First-principles data

| crystal | symmetry | system | theory | remark | result |
|---|---|---|---|---|---|
| gas-phase dissociative ionization e⁻ + Co(EtCp)H → CoH⁺ + EtCp + 2 e⁻ | - | - | r2SCAN-D4//ωB97X-D3(BJ) | not checked against measurements | thermochemical threshold energy at 0 K 11.38 eV |
| regular Zn-O bond near the a-HfO2/a-InGa3Zn2O8 interface | - | 0.3 Å into the amorphous HfO2 from interface 1, total charge 0, reaction: Zn-O + H2O → Zn-OH + H-O | r2SCAN + harmonic transition-state theory | one path at one site in one model; only H's modes are counted, with one too many at the saddle; no tunnelling; not checked against measurements | kinetic isotope effect on the forward rate, hydrogen over deuterium (at 125 °C) 1.1; kinetic isotope effect on the forward rate, hydrogen over deuterium (at 400 °C) 1.1; kinetic isotope effect on the reverse rate, hydrogen over deuterium (at 125 °C) 1.1; kinetic isotope effect on the reverse rate, hydrogen over deuterium (at 400 °C) 1.2 |
| 4H-SiC | P63mc | Mn on C's site, 4H polytype, quasi-cubic (k) C site, charge +2, 3 unpaired electrons, Mn relaxed off the site, like an interstitial beside a vacancy | PBEsol (partly with r2SCAN force constants) + T-matrix | not checked against measurements; the defect's scattering is probably a little low; a weak resonance can come from the cell's size; leaves out scattering by the defect's spin or reorientation; from a small supercell, whose images affect the defect strongly | resonant phonon-scattering frequency 3.5 THz |
| ferroelectric orthorhombic (Pca2_1) ZrO2(111) sandwiched between short-circuited Si-terminated CoSi2(111) electrodes | - | 6 cation planes thick, fluorite-type CoSi2 strained to fit the film, abrupt single-domain model, polarization counted from cubic fluorite, at the interface that the polarization points toward | r2SCAN+rVV10 | not checked against measurements | distance from the film's outermost cations to the electrode's first plane 2.53 Å; buckling of the electrode's first plane 0.18 Å; Bader charge of the nearer half of the electrode 0.45 e/nm²; mean Bader charge of the film's outermost O -1.42 e; greatest height of the film's O beyond its outermost cations 0.92 Å |
| N located at the Σ5 (001) twist grain boundary of fcc Cu | - | one solute atom per 0.64 nm² | DFT (PBEsol) | the same calculation in r2SCAN missed its lab check | segregation energy from an interstitial site in bulk Cu (negative if bound) (most stable site) -0.65 eV |
| amorphous In-Ga oxide (In:Ga = 1:2) | - | Ga atom (bonded to 4 O; 3.99 Å from the defect) at an O vacancy (charge 0; the missing O was bonded to 2 In and 2 Ga; nearest metals Ga at 1.5 Å, In at 1.9 Å, In at 2.3 Å, Ga at 2.5 Å and Ga at 3.4 Å) | HSE06 on r2SCAN geometries | such values missed their lab check; a learned potential made the glass | quadrupole coupling C_Q of ⁷¹Ga 16.3 MHz |
| Ca-doped monoclinic ZrO2 (P21/c) with Ca on 3.12% of cation sites and charge-compensating vacancies on 1.56% of O sites | - | clamped to the polar phase's (111) plane at +3% biaxial strain, in its own lowest orientation, one quasi-random Zr31CaO63 cell | DFT (PBEsol) | not checked against measurements | shortest edge of the pseudocubic cell 4.993 Å; middle edge of the pseudocubic cell 5.159 Å; longest edge of the pseudocubic cell 5.360 Å |
| hydroxylated wurtzite ZnO(0001), with 5.6 bridging OH per nm² | - | reaction O-H* + Hf(NMe2)4 → O-Hf(NMe2)3* + HNMe2 (first ligand exchange), 1.08 nm² cell | HSE06-D3(BJ)//r2SCAN+rVV10 | r2SCAN+rVV10 missed its lab check on barriers; the polar slab has an unscreened field | activation barrier (from the adsorbed state) 0.20 eV; transition-state energy (relative to the separated reactants) -2.81 eV; reverse barrier (from the adsorbed products) 0.68 eV; overall barrier (largest rise from any state to a later one, desorption included) 0.37 eV |
| O vacancy with added F near the interface of orthorhombic Hf0.5Zr0.5O2(100) on amorphous SiO2 | - | 0.3 Å into the orthorhombic Hf0.5Zr0.5O2 from interface 1 | r2SCAN meta-GGA | one site in one model; one charge is only metastable; the same calculation in HSE06 missed its lab check | transition level above valence band of orthorhombic Hf0.5Zr0.5O2 (+1/0) 5.21 eV |
| bare (111)-oriented rhodium surface | - | Si atom (in ClSi; bonded to Cl, and to 3 Rh of the surface) of reacted SiH3Cl (split into ClSi (on Rh) and 3 × H (on Rh)), coverage 1.01 per nm² | RPBE ΔSCF on r2SCAN+rVV10 geometries | not checked against measurements; other products may be lower | core-level Si 2p3/2 binding-energy shift (relative to Si bonded to 3 H and Cl in gaseous SiH3Cl, after adding the adsorbate-free surface's work function) -3.27 eV |
| tetragonal PbTiO3:Fe (Fe_Ti at a head-to-tail 90° DW, wall plane (101)) | - | charge -1, defect at (0.5, 0.5, 0.5) of the non-polar parent's cell, one defect per 89 Å² of wall | PBEsol on r2SCAN+rVV10 geometries | not checked against measurements; a lower bound | barrier for the same area of wall without the defect 0.047 eV |
| [Co(C2O4)(H2O)4] (solvent: water) | - | octahedral, quartet, ligand bound by 2 carboxyl O; ligand, in any protonation state: oxalate | ωB97M-V/SMD//B3LYP-D4 with no outer waters | - | intrinsic atomic orbital charge on Co 1.42 e; intrinsic atomic orbital charge on the oxalate ligand -1.76 e; mean intrinsic atomic orbital charge per water ligand 0.08 e; intrinsic atomic orbital charge on the most positive H 0.434 e; spin population on Co 2.79 |
| bare Mo(110) | - | reaction MoCl5 → MoCl4* + Cl* at a full inhibitor layer of trimethoxy(propyl)silane (bound by Si(nPr)(OMe)3 → SiC5H13O2* + CH2O* + ½ H2; 2.0 per nm²), less one molecule per cell,, 1.54 nm² cell | r2SCAN+rVV10 | - | Bader charge of the reacting Cl atom at the transition state -0.64 e |
| dimer-reconstructed Si(100)-(2×1) surface with each dimer atom capped by one H | - | etch step H2O2(g) → H2O (near the surface, with no covalent bond to it) + O (on the site's own Si and its neighbour Ge), with the surface's Si-Ge (the named bond) parted (the first reaction of H2O2 near the Si-Ge dimer bond of (*Ge)2(*GeH)SiH; Ge in place of three of the site's Si neighbours), 1.18 nm² cell | HSE06-D3(BJ)//r2SCAN+rVV10 | r2SCAN+rVV10 missed its lab check on barriers; another bond may react more easily | activation barrier (from the adsorbed state) 1.05 eV; transition-state energy (relative to the separated reactants) 0.84 eV; reverse barrier 5.42 eV; overall barrier (largest rise from any state to a later one) 1.05 eV |
| HCO(a) → CO(a) + H(a) on RhAl(110)-Al/Rh | - | - | rev-vdW-DF2 | not checked against measurements | reaction energy (each species adsorbed separately) -1.00 eV |
| a (111) superlattice of perovskite SrTiO3 and CaHfO3 | - | 3 and 1 cation planes in turn, stress-free, space group R3, pseudocubic axes a ≤ b ≤ c | DFT-LDA | not checked against measurements | lattice constant a 3.890 Å; lattice constant b 3.890 Å; lattice constant c 3.890 Å; volume per formula unit 58.86 Å³; mean bond angle at the anions that join octahedra 162.0 degrees; largest deviation of a cell angle from 90° 0.2 degrees |
| F-covered Al(111) at a coverage of 4.8 F atoms/nm², starting from the clean surface | - | 0.83 nm² cell | r2SCAN+rVV10 | a rebuilt layer, which a real surface needn't reach; from a provisional projection | mean ICOHP of the intact back bonds to Al before the modification (surface Al bonded to 1 F of the added atoms) -1.96 eV; mean ICOHP of the intact back bonds to Al after the modification (surface Al bonded to 1 F of the added atoms) -1.89 eV |
| gas-phase dissociation InCl2(dmae)⁺ (rearranged) → InCl2 + dmae⁺ (rearranged) | - | dmae: 2-dimethylaminoethoxo | ωB97M-V//ωB97X-D3(BJ) | not checked against measurements | dissociation energy at 0 K 0.26 eV |
| one Ga atom on free-standing nanoporous graphene with a pore made by removing one carbon hexagon, its 6 rim atoms replaced by N | - | where it lands | r2SCAN+rVV10 | - | Bader charge of Ga 0.76 e; Hirshfeld moment of Ga 0.00 μB; net spin moment 0 μB; shortest Ga-N distance 2.38 Å |
| Sb in place of one Ni atom 0.7 Å below the Si-terminated NiSi2(111) surface | - | Sb relaxes off the site | rev-vdW-DF2 | - | height of Sb above the clean surface's top atoms 1.66 Å; displacement of Sb from the lattice site 2.37 Å; distance from Sb to the nearest Si 2.70 Å; Bader charge of Sb 0.07 e; largest displacement of a host atom 0.12 Å |
| Al3Sc (scandium trialuminide) | No. 221 | freestanding NW (wire axis ∥ [110], D = 0.95 nm), 24 atoms per repeat, as Al18Sc6 | r2SCAN meta-GGA | not checked against measurements | excess energy over the bulk crystal (0 K) 0.702 eV/atom; excess energy per nominal surface area (0 K) 1.57 J/m² |
| wz-Al0.75Sc0.25N with a cation-site Lu concentration of 4.17% | - | stress-free, one quasi-random Al34Sc12Lu2N48 cell, single domain | r2SCAN meta-GGA | not checked against measurements | elastic constant C11 317 GPa; elastic constant C12 144 GPa; elastic constant C13 127 GPa; elastic constant C33 241 GPa; elastic constant C44 102 GPa |
| freestanding Hf0.5Zr0.5O2 membrane with (010) faces and 6 cation layers, derived from the polar oIII polymorph (Pca2_1) | - | polar axis c, Hf and Zr in alternate planes, with 1 H2O taken up on each face per 27 Å² cell | LDA on r2SCAN+rVV10 geometries | not checked against measurements; sensitive to the arrangement of H | magnitude of the difference between its faces' vacuum levels 0.01 eV |
| gas-phase dissociative ionization e⁻ + AlCpH → AlH + Cp⁺ + 2 e⁻ | - | - | ωB97M-V//ωB97X-D3(BJ) | not checked against measurements | thermochemical threshold energy at 0 K 10.34 eV |